Task: estimate the r2SCAN result for a Si-on-Ta substitution (Si_Ta) in Ta2C (tantalum hemicarbide) (P-3m1, #164) (rich limits set by the pure elements or spontaneous vacancies, ignoring other compounds) (remark: not checked against measurements).
Answer: dissolution energy of Si from bulk Si (Ta-rich) 3.15 eV and dissolution energy of Si from bulk Si (C-rich) 2.05 eV